Formula  Case  Functional  Remark  Result
amorphous In-Ga-Zn oxide (In:Ga:Zn = 10:1:1)  In atom (with a share of the trapped electrons; neighbours O at 2.19, 2.23, 2.27 and 2.29 Å; nearest metal In at 3.10 Å; 3.23 Å from the defect) at interstitial H (charge -1; as a hydroxyl; nearest metals In at 2.7 Å, In at 2.8 Å, Zn at 2.9 Å, In at 3.2 Å and In at 3.3 Å)  DFT-r2SCAN  such values missed their lab check, which had only other elements; a learned potential made the glass; it may ionize in a larger cell; metals trap two of the electrons, and in HSE06 such forms are almost never as stable as charge +1  quadrupole coupling C_Q of ¹¹⁵In 265 MHz; field-gradient asymmetry η 0.60
amorphous In-Ga-Zn oxide (In:Ga:Zn = 4:1:1)  In atom (neighbours O at 2.12, 2.13, 2.14, 2.18 and 2.22 Å; nearest metal Ga at 3.15 Å; 2.54 Å from the defect) at interstitial H (charge +1; as a hydroxyl; nearest metals In at 2.5 Å, Zn at 2.5 Å, In at 2.6 Å, In at 2.8 Å and In at 3.0 Å)  LAK on r2SCAN geometries  such values missed their lab check, which had only other elements; a learned potential made the glass  quadrupole coupling C_Q of ¹¹⁵In 239 MHz; field-gradient asymmetry η 0.35
amorphous InGaZnO_x (In/Ga/Zn molar ratio 1/2/1)  In atom (bonded to 5 O; to 6 O without the defect; 2.63 Å from the defect) at an O vacancy (charge +2; the missing O was bonded to 1 In, 1 Ga and 2 Zn; nearest metals Ga at 2.5 Å, In at 2.6 Å, Zn at 2.6 Å, Zn at 3.4 Å and Ga at 3.5 Å)  LAK on r2SCAN geometries  such values missed their lab check, which had only other elements; a learned potential made the glass  quadrupole coupling C_Q of ¹¹⁵In 169 MHz
indium zinc oxide (amorphous, 1 In per 2 Zn)  In atom (bonded to 5 O; 3.64 Å from the defect) at interstitial H (charge -1; as H on metal; nearest metals Zn at 1.6 Å, Zn at 1.7 Å, Zn at 3.2 Å, Zn at 3.2 Å and Zn at 3.2 Å)  HSE06 on r2SCAN geometries  such values missed their lab check, which had only other elements; a learned potential made the glass; usually not the lowest form at this charge  quadrupole coupling C_Q of ¹¹⁵In -297 MHz
amorphous InGaZnO_x (In/Ga/Zn molar ratio 3/1/1)  In atom (bonded to 5 O; 2.97 Å from the defect) at an O vacancy with one H 3.9 Å away (charge +1; as H on metal; the missing O was bonded to 1 In and 3 Zn; the metals nearest to the vacant site are Zn at 2.0 Å, Zn at 2.1 Å, Zn at 2.4 Å, In at 2.5 Å and In at 3.0 Å)  DFT-r2SCAN  such values missed their lab check, which had only other elements; a learned potential made the glass  quadrupole coupling C_Q of ¹¹⁵In -173 MHz; field-gradient asymmetry η 0.57
amorphous InGaZnO_x (In/Ga/Zn molar ratio 2/1/2)  In atom (bonded to 4 O at 2.04 to 2.10 Å), defect-free quenched configuration #5  DFT-r2SCAN  such values missed their lab check, which had only other elements; a learned potential made the glass; the sign means little, as η is near 1  quadrupole coupling C_Q of ¹¹⁵In -157 MHz; field-gradient asymmetry η 0.90
amorphous In-Ga-Zn oxide (In:Ga:Zn = 2:3:1)  In atom (with a share of the trapped electrons; neighbours O at 2.11, 2.21, 2.23, 2.37 and 2.38 Å; nearest metal In at 2.80 Å; 4.42 Å from the defect) at an O vacancy holding one H (charge -1; as H on metal; the missing O was bonded to 3 In and 1 Ga; nearest metals Ga at 2.0 Å, In at 2.3 Å, In at 2.3 Å, In at 2.4 Å and Ga at 2.8 Å)  HSE06 on r2SCAN geometries  such values missed their lab check, which had only other elements; a learned potential made the glass; it may ionize in a larger cell; metals trap two of the electrons, and in HSE06 such forms are almost never as stable as charge +1; includes a lasting rearrangement of the glass  quadrupole coupling C_Q of ¹¹⁵In -348 MHz; field-gradient asymmetry η 0.28
amorphous InGaZnO_x (In/Ga/Zn molar ratio 3/2/1)  In atom (bonded to 5 O; 3.13 Å from the defect) at an O vacancy (charge 0; the missing O was bonded to 1 In, 1 Ga and 1 Zn; nearest metals Zn at 1.5 Å, Ga at 1.7 Å, In at 2.5 Å, In at 3.1 Å and Ga at 3.4 Å)  HSE06 on r2SCAN geometries  such values missed their lab check, which had only other elements; a learned potential made the glass  quadrupole coupling C_Q of ¹¹⁵In -425 MHz
indium zinc oxide (amorphous, 5 In per 1 Zn)  In atom (bonded to 5 O; 3.96 Å from the defect) at an O vacancy (charge 0; the missing O was bonded to 3 In and 1 Zn; nearest metals In at 2.1 Å, Zn at 2.1 Å, In at 2.1 Å, In at 2.4 Å and In at 3.8 Å)  DFT-r2SCAN  such values missed their lab check, which had only other elements; a learned potential made the glass; it may ionize in a larger cell  quadrupole coupling C_Q of ¹¹⁵In -204 MHz; field-gradient asymmetry η 0.78
amorphous InGaZnO_x (In/Ga/Zn molar ratio 2/1/1)  In atom (bonded to 5 O at 2.00 to 2.36 Å), defect-free quenched configuration #8  HSE06 on r2SCAN geometries  such values missed their lab check, which had only other elements; a learned potential made the glass  quadrupole coupling C_Q of ¹¹⁵In -234 MHz
amorphous In-Zn oxide (In:Zn = 2:1)  In atom (bonded to 5 O; 3.41 Å from the defect) at interstitial H (charge +1; as a hydroxyl; nearest metals Zn at 2.4 Å, In at 2.6 Å, In at 2.8 Å, In at 2.8 Å and In at 3.4 Å)  DFT-r2SCAN  such values missed their lab check, which had only other elements; a learned potential made the glass; includes a lasting rearrangement of the glass  quadrupole coupling C_Q of ¹¹⁵In 127 MHz; field-gradient asymmetry η 0.37
indium zinc oxide (amorphous, 1 In per 1 Zn)  In atom (with a share of the trapped electrons; neighbours O at 2.07, 2.12 and 2.35 Å; nearest metal Zn at 2.63 Å; 3.38 Å from the defect) at interstitial H (charge -1; as a hydroxyl; nearest metals Zn at 2.4 Å, Zn at 2.5 Å, Zn at 2.6 Å, Zn at 2.8 Å and In at 3.3 Å)  HSE06 on r2SCAN geometries  such values missed their lab check, which had only other elements; a learned potential made the glass; it may ionize in a larger cell; metals trap two of the electrons, and in HSE06 such forms are almost never as stable as charge +1; the sign means little, as η is near 1  quadrupole coupling C_Q of ¹¹⁵In -397 MHz; field-gradient asymmetry η 0.83
indium gallium oxide (amorphous, 1 In per 1 Ga)  In atom (with a share of the trapped electrons; neighbours O at 2.12, 2.14, 2.16, 2.18 and 2.20 Å; nearest metal Ga at 3.04 Å; 2.37 Å from the defect) at an O vacancy (charge 0; the missing O was bonded to 3 In and 1 Ga; nearest metals In at 1.7 Å, In at 2.0 Å, In at 2.4 Å, Ga at 2.4 Å and Ga at 3.4 Å)  DFT-r2SCAN  such values missed their lab check, which had only other elements; a learned potential made the glass  quadrupole coupling C_Q of ¹¹⁵In 268 MHz; field-gradient asymmetry η 0.20
amorphous InGaZnO_x (In/Ga/Zn molar ratio 4/2/3)  In atom (bonded to 5 O; 3.38 Å from the defect) at an O vacancy (charge +2; the missing O was bonded to 4 In; nearest metals In at 2.3 Å, In at 2.5 Å, In at 2.6 Å, Zn at 3.2 Å and In at 3.4 Å)  LAK on r2SCAN geometries  such values missed their lab check, which had only other elements; a learned potential made the glass; the sign means little, as η is near 1  quadrupole coupling C_Q of ¹¹⁵In -351 MHz
amorphous InGaZnO_x (In/Ga/Zn molar ratio 3/1/2)  In atom (neighbours O at 2.10, 2.14, 2.17, 2.25 and 2.33 Å; H at 1.90 Å; nearest metal In at 3.05 Å; 1.9 Å from the defect) at interstitial H (charge -1; as H on metal; nearest metals In at 1.9 Å, In at 2.0 Å, Zn at 2.3 Å, Zn at 2.8 Å and In at 3.2 Å)  DFT-r2SCAN  such values missed their lab check, which had only other elements; a learned potential made the glass; usually not the lowest form at this charge  quadrupole coupling C_Q of ¹¹⁵In -178 MHz; field-gradient asymmetry η 0.85
amorphous InGaZnO_x (In/Ga/Zn molar ratio 5/1/6)  In atom (bonded to 6 O; 3.63 Å from the defect) at interstitial H (charge -1; as a hydroxyl; nearest metals Zn at 2.4 Å, In at 2.4 Å, Zn at 2.4 Å, In at 2.5 Å and Zn at 2.9 Å)  HSE06 on r2SCAN geometries  such values missed their lab check, which had only other elements; a learned potential made the glass; the structure isn't a minimum in HSE06; it may ionize in a larger cell; metals trap two of the electrons, and in HSE06 such forms are almost never as stable as charge +1  quadrupole coupling C_Q of ¹¹⁵In -146 MHz
indium gallium oxide (amorphous, 2 In per 1 Ga)  In atom (bonded to 5 O; 3.81 Å from the defect) at interstitial H (charge +1; as a hydroxyl; nearest metals In at 2.6 Å, Ga at 2.6 Å, In at 2.7 Å, In at 2.8 Å and In at 3.5 Å)  DFT-r2SCAN  such values missed their lab check, which had only other elements; a learned potential made the glass  quadrupole coupling C_Q of ¹¹⁵In -336 MHz; field-gradient asymmetry η 0.87
amorphous In2O3  In atom (bonded to 6 O at 2.10 to 2.29 Å) (the lower in coupling of 2 such), defect-free, quenched sample 7  HSE06 on r2SCAN geometries  such values missed their lab check, which had only other elements; a learned potential made the glass  quadrupole coupling C_Q of ¹¹⁵In 98 MHz
amorphous In-Ga oxide (In:Ga = 3:1)  In atom (with a share of the trapped electrons; neighbours O at 2.03, 2.17 and 2.18 Å; nearest metal In at 3.10 Å; 1.5 Å from the defect) at an O vacancy (charge 0; the missing O was bonded to 4 In; nearest metals In at 1.5 Å, In at 2.2 Å, In at 2.2 Å, In at 2.5 Å and In at 3.7 Å)  LAK on r2SCAN geometries  such values missed their lab check, which had only other elements; a learned potential made the glass  quadrupole coupling C_Q of ¹¹⁵In -234 MHz; field-gradient asymmetry η 0.37
amorphous InGaZnO_x (In/Ga/Zn molar ratio 2/1/3)  In atom (bonded to 6 O; 3.61 Å from the defect) at an O vacancy (charge 0; the missing O was bonded to 2 In and 1 Zn; nearest metals Zn at 1.3 Å, In at 2.1 Å, In at 2.2 Å, Ga at 2.9 Å and Ga at 3.0 Å)  HSE06 on r2SCAN geometries  such values missed their lab check, which had only other elements; a learned potential made the glass  quadrupole coupling C_Q of ¹¹⁵In -232 MHz
amorphous InGaZnO_x (In/Ga/Zn molar ratio 1/3/6)  In atom (bonded to 5 O; 3.65 Å from the defect) at an O vacancy with one H 2.9 Å away (charge -1; as H on metal; the missing O was bonded to 1 Ga and 2 Zn; the metals nearest to the vacant site are Ga at 1.5 Å, Zn at 1.7 Å, Zn at 1.8 Å, Zn at 2.7 Å and Ga at 3.3 Å)  DFT-r2SCAN  such values missed their lab check, which had only other elements; a learned potential made the glass; metals trap two of the electrons, and in HSE06 such forms are almost never as stable as charge +1; the sign means little, as η is near 1  quadrupole coupling C_Q of ¹¹⁵In -130 MHz; field-gradient asymmetry η 0.97
indium gallium oxide (amorphous, 1 In per 2 Ga)  In atom (bonded to 6 O at 2.08 to 2.39 Å), defect-free quenched configuration #3  DFT-r2SCAN  such values missed their lab check, which had only other elements; a learned potential made the glass  quadrupole coupling C_Q of ¹¹⁵In -121 MHz; field-gradient asymmetry η 0.30
amorphous In-Ga-Zn oxide (In:Ga:Zn = 1:1:4)  In atom (bonded to 6 O at 2.14 to 2.52 Å), defect-free, quenched sample 6  DFT-r2SCAN  such values missed their lab check, which had only other elements; a learned potential made the glass  quadrupole coupling C_Q of ¹¹⁵In 192 MHz; field-gradient asymmetry η 0.49
amorphous InGaZnO_x (In/Ga/Zn molar ratio 5/1/3)  In atom (bonded to 5 O; 3.52 Å from the defect) at an O vacancy (charge 0; the missing O was bonded to 2 In and 2 Zn; nearest metals Zn at 1.5 Å, In at 1.9 Å, In at 2.0 Å, Zn at 2.9 Å and Zn at 3.5 Å)  LAK on r2SCAN geometries  such values missed their lab check, which had only other elements; a learned potential made the glass; the structure isn't a minimum in HSE06; the sign means little, as η is near 1  quadrupole coupling C_Q of ¹¹⁵In -146 MHz